Calculated properties

[r2SCAN] Tl₂BiSbO₈ in #71: E_form = -1.0 eV per atom
[PBEsol] Mg₂CrTaN₄ in #10: mean atomic volume = 10 Å^3/atom
[PBEsol] CoCu₂Pt₂Pd₄ in #44: mean atomic volume = 14 Å^3/atom
[HSE06] sodium gallate in #194 (remark: doubtful: differences from other cells or methods may come from unequal k-meshes, smearings or other settings): calculated min. direct gap = 2.824 eV
[PBEsol] InAlS₃ in #194, +1% isotropic strain within the (10-10) plane (remark: doubtful): orientationally averaged electronic relative permittivity εr,∞ = 7.686, mean long-wavelength refractive index = 2.772
[rSCAN] Ta₂GaSi in #194: DOS near EF (about ±0.2 eV) = 0.538 states/eV per atom
[PBEsol] MnFeIr₂Co₂Pb₂ in #115 (remark: doubtful: the average over energy may be far from the value at the Fermi level itself, and can even change the other way): DOS near EF (about ±0.2 eV) = 0.961 states/eV per atom
[PBEsol] Fe₅Pt₂PdNi₂ in #123, (100) biaxial strain, ε∥ = +2.4%, ε⊥ = 0: net spin moment = 1.6 Bohr magnetons per atom
[BEEF-vdW] CoGaAl in #131: E_form = -0.3 eV per atom
[r2SCAN] BaSr2Sc4O9 in R-3m: crystal density = 4.673 g/cm³, average nearest-neighbour interatomic distance = 2.170 Å, lattice constant a = 5.736 Å, lattice parameter c = 23.80 Å, average nearest-neighbor distance at the 3-coordinate Sr site = 2.551 Å
[LDA] YZr₂Ge₄ in #71: DOS near EF (about ±0.2 eV) = 0.430 states/eV per atom
[BEEF-vdW] IrI3 in P-31m: mean atomic volume = 38 Å^3/atom
[TM] germanium carbide in #11, at p = 2.5 GPa: DOS near EF (about ±0.2 eV) = 0.135 states/eV per atom
[r2SCAN] NaGeBiTe₃ in #156, [0001] axis strained uniaxially by +1%: conduction-band effective mass = 0.19 m₀
[PBEsol] SrTiH₄ in #166, at p = 2 GPa: DOS near EF (about ±0.2 eV) = 0.346 states/eV per atom
[HSE06@PBE] Sr₂BiTaO₆ in #38: calculated electronic band gap = 4.4 eV
[PBEsol+U] SbTl₃ in #221: DOS near EF (about ±0.4 eV) = 0.469 states/eV per atom
[HSE06] Ta₂NbGe₃C₆ in #156: calculated electronic band gap = 0.0 eV
[PET-MAD-S 1.6 (machine-learned potential)] LaZn2GeC in Cmcm: mean atomic volume = 17 Å^3/atom
[PBEsol] ScPd5As in P4/mmm: lowest zone-center optical phonon frequency (negative if imaginary) = 101.7 cm-1
[SevenNet-0 (machine-learned potential)] URh₂Si₂ in #139: E_form = -0.8 eV per atom
[r²SCAN+D3(BJ)] CaPtO₃ in #182: E_form = -1.7 eV per atom
[PBEsol] Cs₂SiH₆ in #225, [001] axis strained uniaxially by +2% (remark: doubtful): hole effective mass (harmonic mean over directions) = 1.686 m₀
[OFR2] K₂AlF₆ in #164: DOS near EF (about ±0.2 eV) = 1.420 states/eV per atom
[N12] Ga₆N₄PAs in #156: mean atomic volume = 14 Å^3/atom
[HISS] Ta₂Se₅ in #59: calculated electronic band gap = 1.6 eV
[SOGGA] Nb₃Ir in #223: E_form = -0.4 eV per atom
[HSE06] HfNiSi₃ in #65: lowest zone-center optical phonon frequency (negative if imaginary) = 52.50 cm-1
[rVV10] C₂H₉N₄Se₄P in #9: mean atomic volume = 14 Å^3/atom
[HSE06] Cu₂SnTe₃ in #9 (remark: doubtful): calculated electronic band gap = 0.3 eV
[PET-OMat-S (machine-learned potential)] BaNb3O8 in C2/m: mean atomic volume = 19 Å^3/atom
[r2SCAN] MgBe₄SSe₄ in #160, +1% isotropic strain within the (10-10) plane: lattice parameter c = 46.61 Å, crystal density = 3.658 g/cm³, average nearest-neighbour interatomic distance = 2.235 Å, shortest Mg–neighbor distance in the first coordination shell = 2.452 Å, longest Mg bond length in the first coordination shell = 2.593 Å, strain perpendicular to the (10-10) plane = -0.584 %